Computed values

interstitial N₂ in amorphous In-Zn-O (In:Zn = 1:3) by HISS (remark: a learned potential made the glass; not checked against measurements; a lower hop is often missed; one hop doesn't show how mobile it is; the sites that gave a value needn't be typical) => standard deviation across sites next to voids of the minimum single-jump diffusion barrier of N₂ (q = 0) 0.38 eV
the gas-phase ligand exchange Ir(acac)3 + BH3 → IrH(acac)2 + BH2OC(CH3)(CHC(CH3)(O)), acac: acetylacetonate by ωB97M-V//ωB97X-D3(BJ) (remark: not checked against measurements) => molar reaction enthalpy Δ_rH at T = 298 K -97.7 kJ mol⁻¹, reaction Gibbs free energy (T = 100 °C, p = 1 bar) -116.2 kJ mol⁻¹, reaction Gibbs free energy (T = 200 °C, p = 1 bar) -122.1 kJ mol⁻¹, reaction Gibbs free energy (T = 300 °C, p = 1 bar) -128.0 kJ mol⁻¹, reaction Gibbs free energy (T = 400 °C, p = 1 bar) -134.1 kJ mol⁻¹
C [No. 227], Si(C)–Vac(C) pair, charge +1, spin 1/2, about C2h symmetry, nucleus: C with 3 C at 1.52 to 1.54 Å and 1 Si at 1.98 Å, with the most spin, mean of 2 alike by HSE => principal ¹³C hyperfine coupling constant of smallest magnitude 48.1 MHz, middle principal component of the carbon-13 HFC tensor (ordered by magnitude) 49.1 MHz, largest-magnitude principal component of the carbon-13 HFC tensor 117 MHz, core contribution to A_iso(¹³C) -25.5 MHz
4H-SiC [P63mc], Si on C's site next to interstitial O, on the quasi-cubic site of C, net spin 1 μB at charge +3 and 0 μB at charge +2 by r²SCAN (remark: one charge is never the lowest (negative U); one charge would lose its carrier to a band; this method missed its lab check) => (3+/2+) thermodynamic transition level above the valence band edge -0.15 eV, (3+/2+) thermodynamic transition level below the conduction band edge 2.76 eV
shorted capacitor of polar (Pca21) Hf0.5Zr0.5O2 (001) on Ti-ended TiN(111) and under Ta-ended TaN(111), 8 cation planes thick, ordered alloy, rock-salt TiN and rock-salt TaN strained to fit the film, abrupt single-domain model, polarization counted from cubic fluorite by r²SCAN+rVV10 (remark: not checked against measurements; an electrode reconstructed; such voltages were far off in lab checks, mostly with the wrong sign) => built-in voltage (Φ_Bn,top − Φ_Bn,bottom)/q at D = 0 0.71 V
fivefold site of GaF₃(011̄2), reaction Ga(CF3COO)2* + F* + CF3COOH(g) → Ga(CF3COO)3* + HF(g) at a top Ga atom (originally bonded to 5 F), 2.01 nm² cell by ωB97M-V//r²SCAN+rVV10 (remark: not checked against measurements; a state may be metastable) => reaction energy ΔE for taking up the ligand 0.53 eV
non-crystalline In–Ga–Zn oxide with [In]:[Ga]:[Zn] = 1:4:1, O atom (bonded to 1 In and 2 Ga; 2.75 Å from the defect) at an O vacancy (charge +2; the missing O was bonded to 1 In, 2 Ga and 1 Zn; nearest metals In at 2.4 Å, Ga at 2.5 Å, Zn at 2.7 Å, Ga at 2.8 Å and Zn at 3.2 Å) by HSE06 on r²SCAN geometries (remark: such values missed their lab check; a learned potential made the glass; includes a lasting rearrangement of the glass; the sign means little, as η is near 1) => ¹⁷O quadrupole coupling constant (C_Q) 4.98 MHz
non-crystalline In–Ga–Zn oxide with [In]:[Ga]:[Zn] = 10:1:1, O atom (bonded to 2 In and 1 Ga; 3.12 Å from the defect) at an O vacancy holding two H (charge +2; as one H on metal and a hydroxyl; the missing O was bonded to 3 In and 1 Ga; nearest metals Ga at 1.8 Å, In at 2.2 Å, In at 2.5 Å, In at 2.8 Å and In at 3.6 Å) by HSE06 on r²SCAN geometries (remark: such values missed their lab check; a learned potential made the glass; includes a lasting rearrangement of the glass) => ¹⁷O quadrupole coupling constant (C_Q) 5.12 MHz
α-cristobalite SiO₂(101) with a single-silanol density of 4.9 nm⁻², band of the Si-O stretch of OH bonded to Hf and Si (mixed with the torsion of OH bonded to Si; 2 modes per cell) at the reacting site before the step Hf-O-H* + Zr(NMe2)4 → Hf-O-Zr(NMe2)3* + HNMe2 (earlier: HfCl4 binds at O-H and loses Cl as HCl, then H2O replaces the grafted group's Cl with OH, releasing HCl (three times)), 1.6 nm² cell by r²SCAN+rVV10 (remark: such values missed their lab check in r2SCAN+rVV10) => lower end of the band's harmonic frequency range 839 cm⁻¹, position of the band's highest-lying mode in the harmonic approximation 857 cm⁻¹, harmonic vibrational frequency for an electric field normal to the surface 856 cm⁻¹, infrared absorption wavenumber (harmonic approx., in-plane field) 842 cm⁻¹
Zn₂SnO₄ (P₄₁₂₂):H_O 6.25%, 3.1×10²¹ cm⁻³, periodic array of neutral dopants, site beside 3 Zn and 1 Sn, at the undoped r2SCAN lattice, site symmetry 1, no spin-orbit coupling by LAK on r²SCAN geometries (remark: not checked against measurements; its carriers are neither clearly free nor bound) => host-core-aligned shift of the valence band maximum (VBM) with doping -0.038 eV, unfolded spectral weight of the valence band maximum 80 %, H-projected weight of the valence-band edge 0.0 %, change in CBM energy due to doping, with the host atom cores as reference 0.429 eV, remaining spectral weight at the bottom of the conduction band 86 %, fraction of the conduction band edge state on hydrogen 4.6 %
anatase TiO₂ [No. 141], Ni(Ti), net spin 1 μB at charge +1 and 0 μB at charge 0 by HSE (remark: the same atoms are lower as another defect; a lower electronic state was found; such values missed their lab check) => effective vibrational quantum ħΩ at charge +1 along the generalized coordinate Q between charge states +1 and 0 34 meV, lattice relaxation energy in charge state 0, starting from the relaxed structure of charge state +1 1.37 eV, mean number of phonons emitted (Huang–Rhys factor) on relaxing in charge state 0 from the charge +1 geometry 27, effective vibrational quantum ħΩ at charge 0 along the generalized coordinate Q between charge states +1 and 0 46 meV, spectral width of the emission at T = 0 K (e⁻ capture, initial q = +1) 0.57 eV
bare amorphous InGaZnO4, band of the Al-C stretch of CH3 bonded to Al (one mode per cell) at the reacting site before the step AlMe2* → AlMe* + Me* (earlier: AlMe3 monomer dissociates at its bond to Me), 1.2 nm² cell by rev-vdW-DF2 (remark: one small patch, and a learned potential made the glass) => d_avg of the bonds involved in the stretching mode 2.001 Å
Al3 Cu2 [No. 164], O at a vacancy of Cu near Cu on Al's site, replacing one 1a Al atom by PBEsol + defect scattering theory (remark: not checked against measurements) => direction-averaged residual resistivity per atomic percent in the dilute limit 29.0 μΩ cm per at.%
bare Pt(111), ordered monolayer of the sulfonic acid C6H6O3S (R-SO3H → RSO3* + ½ H2, R = phenyl), 5 molecules per nm², 2 per cell by rev-vdW-DF2 (remark: this kind of calculation missed its lab check; includes a rearrangement of the surface) => d_SAM (top uncoated-surface atom to top adsorbate atom, excl. H) 7.3 Å
gallium zinc oxide (amorphous, 2 Ga per 1 Zn), O atom (bonded to 2 Ga and 1 Zn at 1.83 to 2.01 Å) (the higher in coupling of 2 such), defect-free, quenched sample 8 by r²SCAN (remark: such values missed their lab check; a learned potential made the glass) => ¹⁷O quadrupole coupling constant (C_Q) 5.95 MHz, electric-field-gradient (EFG) asymmetry η 0.26
Co(CO)₃(NO)* → Co(CO)₂(NO)* + CO* on C₂H₅-precovered (3.3 nm⁻²) Al/Co-terminated CoAl(110), 0.91 nm² cell by harmonic transition-state theory on rev-vdW-DF2 (remark: this method missed its lab check on clean surfaces' barriers; the saddle has no imaginary mode on a rigid slab; may be too fast, as any rise to the separated fragments isn't counted; further bonds break past the saddle) => log10(k_1/s⁻¹), forward step, T = 200 °C 10.8, log10(k_1/s⁻¹), forward step, T = 300 °C 11.2, log10(k_1/s⁻¹), forward step, T = 400 °C 11.4, log10 of the reactive sticking probability at 300 °C, assuming no blocking by the layer 0.0
β-Si₃N₄(0001) with surface densities of 6.0 nm⁻² for NH₂ and 6.0 nm⁻² for NH, band of the free N-H stretch of hydrogen-bonded NH2 bonded to Hf and Si (one mode per cell) at the reacting site before the step N-HfCl(NH2)2* + NH3 → N-Hf(NH2)3* + HCl (earlier: HfCl4 binds at N-H and loses Cl as HCl, then NH3 replaces the grafted group's Cl with NH2, releasing HCl (twice)), 1.5 nm² cell by r²SCAN+rVV10 (remark: not checked against measurements) => out-of-plane IR intensity per cell 6.8 km/mol
GaAlAs₂ in the P-4m2 structure with 6.25% Se occupancy of the As sublattice (1.4×10²¹ cm⁻³), ordered alloy, periodic array of neutral dopants, at the undoped r2SCAN lattice, no spin-orbit coupling by HSE06 on r²SCAN geometries (remark: not checked against measurements) => Ω_cell × rms electron–dopant matrix element M_kk′ for k and k′ 1.11 Å⁻¹ apart at 0.00 eV from the band edge 44 eV Å³
bilayer of GaSe-type GaInS2 (S-Ga-In-S from the bottom) on GaSe with its upper layer shifted 5/6 of the cell's long diagonal from AbbA AbbA stacking, sites lettered from the bottom, anions in capitals, strained to a common lattice, AbbA BccB is at 1/3 by r²SCAN+rVV10 (remark: not checked against measurements) => relative energy with respect to AbbA BccB stacking 44.98 meV per unit cell, interlayer distance between facing atomic planes 3.605 Å, electrostatic potential offset between vacuum plateaus (top minus bottom) -372.5 mV
amorphous Si₂N₂O surface bearing 1.7 NH₂ groups, 3.4 OH groups and 3.4 NH groups per square nanometer, etch step (*N)(*O)2Si(NH2) + HF(g) + HF(g) → (*N)(*O)2SiF + HF(g) + NH3(g) (HF replacing NH2, with a second HF as the proton's relay), at the Si that starts bonded to O at 1.63, O at 1.64, N at 1.71 and N at 1.72 Å, whose 1.71 Å bond breaks, 1.18 nm² cell by HSE06-D3(BJ)//r²SCAN+rVV10 (remark: one patch of a glass that a learned potential made; one site of one small amorphous model; the surface is metastable, as it has a lower form) => calculated HOMO–LUMO gap of the thin slab before the step, including surface states 5.19 eV, slab HOMO energy vs. vacuum before the reaction step -6.25 eV, vacuum-referenced lowest unoccupied eigenvalue of the slab prior to the step -1.06 eV
bare Mo(110), surface Mo atom (bonded to H and 10 Mo, and to C of the adsorbate; 0.1 Å above the adsorbate-free surface's top heavy atom) beside intact adsorbed AlHMe2, coverage 0.89 per nm² by PBEsol ΔSCF on r²SCAN+rVV10 geometries (remark: its lab check passed, but had no case like this; partly dissociated, with a bond stretched by over 18%; at best metastable, as a reacted form is lower) => Mo 3d5/2 core-level binding energy relative to E_F (calibrated against one experimental peak) 227.76 eV, Mo 3d5/2 core-level shift with respect to the substrate line -0.14 eV
2×1 reconstruction of clean Si₀.₂₅Ge₀.₇₅(001), band of the rock of SiH3 bonded to Si (2 modes per cell) at the reacting site after the step Si2H6(g) → Si2H5* + H* (at the two atoms of one dimer (bare Si and bare Si)), 2.5 nm² cell by r²SCAN+rVV10 (remark: not checked against measurements; the product may have lower forms) => out-of-plane IR intensity per cell 4.6 km/mol
In₂O₃:Ce (Ia-3, 6.25% of In sites, [Ce] = 1.9×10²¹ cm⁻³), periodic array of neutral dopants, site beside 6 O, at the undoped r2SCAN lattice, site symmetry 2, no spin-orbit coupling by TASK on r²SCAN geometries (remark: not checked against measurements; another form is close in energy, and other methods may prefer it; one dopant per cell can't show mixed charge states; dopant states pin the Fermi level, so the carrier count is an estimate) => number of conduction-band electrons per donor 0.32
gaseous CoCp(NMe3), name: (cyclopentadienyl)(trimethylamine)cobalt by r²SCAN-D4//ωB97X-D3(BJ) (remark: not checked against measurements; the ion is at best metastable; a dipole-bound anion wouldn't show in this basis) => adiabatic electron affinity for forming the anion as weakly bound fragments -0.44 eV
Ni2 Si1 [No. 62], added Ru atom, having taken the site of one Ni, which it pushed off by r²SCAN => net Bader charge of ruthenium -0.47 e, Ru magnetic moment 0 Bohr magnetons, relaxation volume ΔV_rel 21.4 Å^3, minimum Ru-Si distance 2.37 Å, minimum Ru-Ni distance 2.64 Å
gallium zinc oxide (amorphous, 5 Ga per 1 Zn), O atom (bonded to 2 Ga and 1 Zn; 3.01 Å from the defect) at an O vacancy (charge +2; the missing O was bonded to 2 Ga and 1 Zn; nearest metals Ga at 1.8 Å, Zn at 2.4 Å, Ga at 2.5 Å, Ga at 3.2 Å and Ga at 3.5 Å) by r²SCAN (remark: not checked against measurements; a learned potential made the glass; without the cell's charged background, about 0.2 eV higher per unit of positive charge; with the core hole its sign may differ) => initial-state O 1s core-level binding energy shift relative to the O average in the defect-free film 0.19 eV, initial-state O 1s core-level shift (CLS) from the same atom's binding energy in the pristine structure 0.16 eV
Al8 As7 Sb1 [No. 216], Sn(Sb), an ordered alloy by HSE (remark: a lower state may be missing; a charge may not be stable; not checked against measurements) => (1+/0) thermodynamic transition level above the valence band edge 0.03 eV, (1+/0) thermodynamic transition level below the conduction band edge 1.63 eV
indium gallium oxide (amorphous, 3 In per 1 Ga), In atom (with a share of the trapped electrons; neighbours O at 2.12, 2.14, 2.17, 2.23 and 2.24 Å; nearest metal In at 2.95 Å; 2.17 Å from the defect) at an O vacancy with one H 2.6 Å away (charge -1; as H on metal; the missing O was bonded to 3 In; the metals nearest to the vacant site are In at 1.6 Å, In at 2.2 Å, In at 2.5 Å, In at 2.8 Å and Ga at 3.0 Å) by r²SCAN ΔSCF (remark: not checked against measurements; a learned potential made the glass; it may ionize in a larger cell; metals trap two of the electrons, and in HSE06 such forms are almost never as stable as charge +1; without the cell's charged background, about 0.2 eV higher per unit of positive charge) => In 3d XPS binding energy shift vs. the mean over In atoms in the defect-free film -0.40 eV
TaN [P-62m], Cr migration by the vacancy mechanism, on Ta's site, paired with a vacancy of Ta by r²SCAN (remark: not checked against measurements; activation energies built on it missed their lab check) => barrier to migration parallel to the (001) plane 3.90 eV, upper-bound activation energy for migration in three dimensions 4.80 eV, energy of the highest solute–vacancy exchange transition state above the lowest-energy solute–vacancy pair 1.78 eV
gaseous NbF4(PMe3), name: tetrafluoro(trimethylphosphine)niobium by ωB97M-V//ωB97X-D3(BJ) (remark: not checked against measurements) => adiabatic electron affinity E_ea 0.95 eV
indium gallium oxide (amorphous, 2 In per 1 Ga), O atom (bonded to 3 In and 1 Ga; 2.82 Å from the defect) at interstitial H (charge -1; as H on metal; nearest metals In at 1.9 Å, In at 1.9 Å, Ga at 2.6 Å, In at 3.2 Å and Ga at 3.3 Å) by r²SCAN (remark: such values missed their lab check; a learned potential made the glass; usually not the lowest form at this charge; includes a lasting rearrangement of the glass) => ¹⁷O quadrupole coupling constant (C_Q) 3.04 MHz, electric-field-gradient (EFG) asymmetry η 0.34
InP(110) clean surface, neutral Be atom on In's site, 1.47 nm² cell by r²SCAN+rVV10 (remark: this method missed its lab check; may include the trapping of the dopant's carrier) => energy change on moving the atom from the sixth layer to the top layer -0.19 eV, energy change on moving the atom from the sixth layer to the second layer -0.13 eV, segregation energy from the 6th to the 3rd atomic layer, negative if favorable -0.04 eV, segregation energy to the 4th atomic layer from the 6th (negative = energetically favored) -0.03 eV